DFT results

According to GGA-PBEsol, ordered Mg₀.₅Zn₀.₅La (P4/mmm) has an orientationally averaged ρλ figure of merit of 16.45 10⁻¹⁶ Ω m², a product of resistivity and electron mean free path in the ab plane of 19.44 10⁻¹⁶ Ω m², a (ρλ)_c of 12.57 10⁻¹⁶ Ω m², a νH of 0.284, a vL (polycrystal) of 3.591 km s⁻¹ and a polycrystalline transverse sound velocity of 1.972 km s⁻¹.
According to GGA-PBEsol, the Sr-Ag-Zn compound SrAg₂Zn (R3̄m) has an orientationally averaged ρλ figure of merit of 12.33 10⁻¹⁶ Ω m², a product of resistivity and electron mean free path in the ab plane of 10.01 10⁻¹⁶ Ω m², a (ρλ)_c of 22.99 10⁻¹⁶ Ω m², a νH of 0.304, a vL (polycrystal) of 3.375 km s⁻¹ and a polycrystalline transverse sound velocity of 1.792 km s⁻¹.
According to GGA-PBEsol, ordered MoGe₀.₅Si₁.₅ (P4mm) has an orientationally averaged ρλ figure of merit of 53.79 10⁻¹⁶ Ω m², a product of resistivity and electron mean free path in the ab plane of 61.22 10⁻¹⁶ Ω m², a (ρλ)_c of 43.28 10⁻¹⁶ Ω m², a νH of 0.163, a vL (polycrystal) of 7.975 km s⁻¹ and a polycrystalline transverse sound velocity of 5.059 km s⁻¹.
According to GGA-PBEsol, the Zr-Pt-Cu compound ZrPt₂Cu (I4/mmm) has an orientationally averaged ρλ figure of merit of 13.06 10⁻¹⁶ Ω m², a product of resistivity and electron mean free path in the ab plane of 15.93 10⁻¹⁶ Ω m², a (ρλ)_c of 9.611 10⁻¹⁶ Ω m², a νH of 0.331, a vL (polycrystal) of 4.691 km s⁻¹ and a polycrystalline transverse sound velocity of 2.358 km s⁻¹.
According to GGA-PBEsol, the Cd-Pt-Ni-Zn compound CdPtNiZn (I4̄m2) has an orientationally averaged ρλ figure of merit of 10.13 10⁻¹⁶ Ω m², a product of resistivity and electron mean free path in the ab plane of 12.45 10⁻¹⁶ Ω m², a (ρλ)_c of 7.374 10⁻¹⁶ Ω m², a νH of 0.374, a vL (polycrystal) of 4.253 km s⁻¹ and a polycrystalline transverse sound velocity of 1.909 km s⁻¹.
At the GGA-PBEsol level, the Hf-Mg-Al compound HfMgAl₂ (P4/mmm) shows an orientationally averaged ρλ figure of merit of 15.37 10⁻¹⁶ Ω m², a product of resistivity and electron mean free path in the ab plane of 15.69 10⁻¹⁶ Ω m², a (ρλ)_c of 14.77 10⁻¹⁶ Ω m², a νH of 0.197, a vL (polycrystal) of 5.596 km s⁻¹ and a polycrystalline transverse sound velocity of 3.437 km s⁻¹.
At the GGA-PBEsol level, barium palladium germanide (BaPdGe₂) (R3̄m) shows an orientationally averaged ρλ figure of merit of 20.13 10⁻¹⁶ Ω m², a product of resistivity and electron mean free path in the ab plane of 16.43 10⁻¹⁶ Ω m², a (ρλ)_c of 36.63 10⁻¹⁶ Ω m², a νH of 0.335, a vL (polycrystal) of 3.830 km s⁻¹ and a polycrystalline transverse sound velocity of 1.907 km s⁻¹.
At the GGA-PBEsol level, the Mg-Ag-In-Sn compound MgAgInSn (P3m1) shows an orientationally averaged ρλ figure of merit of 16.02 10⁻¹⁶ Ω m², a product of resistivity and electron mean free path in the ab plane of 15.32 10⁻¹⁶ Ω m², a (ρλ)_c of 17.63 10⁻¹⁶ Ω m², a νH of 0.343, a vL (polycrystal) of 3.456 km s⁻¹ and a polycrystalline transverse sound velocity of 1.688 km s⁻¹.